First-principles data

We ran r²SCAN on Co₃Rh (311) (Pm3̄m) (film thickness 4.3 Å) and found that its E_surf is 2.44 J m⁻². We ran PET-MAD-S 1.6 (machine-learned potential) on the (110) surface of Pd8Au2Te (C2/m) (3.9 Å film) and found that its E_surf is 1.47 J m⁻². We ran HISS on K₅P₂Rb (112̄0) (P3m1) (film thickness 8.5 Å) (remark: doubtful: it includes the strain energy of another functional's geometry) and found that its E_surf is 0.26 J m⁻². When Cd₂SSe₄Zn₃ (100) (C2) (film thickness 18.2 Å) is calculated with HISS (remark: doubtful: it includes the strain energy of another functional's geometry), the E_surf is 0.78 J m⁻². We ran HSEsol on the (100) surface of Ce2Pd2Pb (P4/mbm) (7.8 Å film) (remark: doubtful: it includes the strain energy of another functional's geometry) and found that its E_surf is 1.39 J m⁻². When Al₃InN₂P₂ (112̄0) (P3m1) (film thickness 8.8 Å) is calculated with PET-MAD-S 1.6 (machine-learned potential), the E_surf is 0.16 J m⁻². When C₄MoNb₂W (112̄0) (P3m1) (film thickness 5.9 Å) is calculated with PBEsol, the E_surf is 3.28 J m⁻². When the (100) surface of CaNi3Sb2 (C2/m) (7.1 Å film) is calculated with r²SCAN, the E_surf is 1.11 J m⁻². When Ba₂Cu₂S₅Th (010) (C2/m) (film thickness 4.1 Å) is calculated with r2SCAN+SOC (remark: doubtful: it includes the strain energy of another functional's geometry), the E_surf is 0.62 J m⁻². We ran r²SCAN on the (11-20) surface of Pb3SnS3Se (R3m) (8.4 Å film) and found that its E_surf is 0.21 J m⁻². When Ge₂Ni₂Sc (100) (I4/mmm) (film thickness 3.9 Å) is calculated with PBEsol, the E_surf is 1.55 J m⁻². We ran r²SCAN on GaRu₄Sc₅ (110) (P4/mmm) (film thickness 9.1 Å) and found that its E_surf is 1.92 J m⁻². When Bi₂CaO₄ (010) (Fdd2) (film thickness 8.9 Å) is calculated with MACE-MPA-0 (machine-learned potential), the E_surf is 0.50 J m⁻². We ran HSE06 on the (101) surface of BaIn2Te4 (P4/nbm) (10.9 Å film) and found that its E_surf is 0.38 J m⁻². We ran SevenNet-l3i5 (machine-learned potential) on GaNbZr (100) (P4/nmm) (film thickness 7.6 Å) and found that its E_surf is 1.68 J m⁻². When Ag₂I₄Te (101) (I4/m) (film thickness 11.0 Å) is calculated with LDA (remark: doubtful: it includes the strain energy of another functional's geometry), the E_surf is 0.16 J m⁻². We ran WC on the (100) surface of SrCa4S5 (C2/m) (11.6 Å film) (remark: doubtful: it includes the strain energy of another functional's geometry) and found that its E_surf is 1.33 J m⁻². We ran HSE06 on Zn₃Zr₂ (001) (Cmcm) (film thickness 6.3 Å) (remark: doubtful: it includes the strain energy of another functional's geometry) and found that its E_surf is 1.67 J m⁻². We ran PBEsol on ClHgTl (100) (P4/nmm) (film thickness 6.5 Å) and found that its E_surf is 0.23 J m⁻². We ran r²SCAN on CuHfZn (101̄0) (P6̄2m) (film thickness 5.8 Å) and found that its E_surf is 2.33 J m⁻². We ran MS0 on Fr₄HfTe₄ (110) (I4̄2m) (film thickness 16.4 Å) (remark: doubtful: it includes the strain energy of another functional's geometry) and found that its E_surf is 0.18 J m⁻². We ran WC on the (010) surface of Hg2Zn2S3Se (Cm) (6.0 Å film) (remark: doubtful: it includes the strain energy of another functional's geometry) and found that its E_surf is 0.40 J m⁻². When Cu₈P (100) (I4/mmm) (film thickness 3.8 Å) is calculated with PET-MAD-S 1.6 (machine-learned potential), the E_surf is 1.73 J m⁻². We ran r²SCAN on Ag₃Al₄Zn₄ (100) (P1̄) (film thickness 14.1 Å) and found that its E_surf is 1.05 J m⁻².